Q: What does PBE give for RuNiBi<sub>2</sub> (space group P-3m1) (-0.8% biaxial strain in the (0001) plane)?
A: The a-axis length is 4.126 Å, the c-axis lattice parameter is 5.541 Å, the density is 11.74 g/cm³, the average nearest-neighbor distance is 2.749 Å, the d<sub>min</sub>(Ru–first shell) is 2.769 Å and the distance from Ru to its farthest first-shell neighbor is 2.770 Å.